Computed values

* tetragonal chalcocite (Cu2S): GW (G0W0@r²SCAN) quasiparticle weight at valence top 0.72, quasiparticle weight at conduction bottom 0.75
* VCu3O4 (space group I-42m): GW (G0W0@r²SCAN) quasiparticle weight at valence top 0.60, quasiparticle weight at conduction bottom 0.76
* CuSrSeF (space group P4/nmm): GW (G0W0@r²SCAN) quasiparticle weight at valence top 0.74, quasiparticle weight at conduction bottom 0.81
* CuY3SiS7 (space group P6_3): GW (G0W0@r²SCAN) quasiparticle weight at valence top 0.75, quasiparticle weight at conduction bottom 0.80
* W2InAgO8 (space group P2/c): GW (G0W0@r²SCAN) quasiparticle weight at valence top 0.73, quasiparticle weight at conduction bottom 0.78
* sulvanite-type NbCu3Se4: GW (G0W0@r²SCAN) quasiparticle weight at valence top 0.72, quasiparticle weight at conduction bottom 0.74
* HgCu2SiS4 (space group Pmn2_1): GW (G0W0@r²SCAN) quasiparticle weight at valence top 0.70, quasiparticle weight at conduction bottom 0.77
* AlCdCuTe3 (space group Cm): GW (G0W0@r²SCAN) quasiparticle weight at valence top 0.74, quasiparticle weight at conduction bottom 0.79